Simulation summary

With r2SCAN+rVV10, we obtain for adsorption structure of CF on bare, non-hydroxylated m-HfO<sub>2</sub>(-111) (associative (non-dissociative) adsorption at 0.76 nm⁻²) (remark: not checked against measurements; at best metastable, as a reacted form is lower in r2SCAN+rVV10; a bond of the surface opens) an adsorption energy (negative if bound) of -2.65 eV.

Calculations on MeOH adsorbed on amorphous Si3N4 with 4.3 F and 4.3 NH per nm² (associative (non-dissociative) adsorption at 0.86 nm⁻²) with RPBE-D3//r2SCAN+rVV10 (remark: not checked against measurements; one small patch, and a learned potential made the glass; the surface is metastable, as it has a lower form) yield an adsorption energy (negative if bound) of -0.56 eV.

With r2SCAN+rVV10, we obtain for ZnEt2 adsorbed on bare anatase TiO2(001) (associative (non-dissociative) adsorption at 0.78 nm⁻²) (remark: not checked against measurements; the real surface's reconstruction is left out; the surface is metastable, as it has a lower form; at best metastable, as a reacted form is lower in r2SCAN+rVV10; a bond of the surface opens) an adsorption energy (negative if bound) of -1.64 eV.

With r2SCAN+rVV10, we obtain for InMe3 adsorbed on AlN(0001), with OH on three in four of the top Al atoms and H2O on the rest (associative (non-dissociative) adsorption at 1.00 nm⁻²) (remark: not checked against measurements; the slab has an unscreened polarization field; the surface is metastable, as it has a lower form; a bond of the surface opens) an adsorption energy (negative if bound) of -1.01 eV.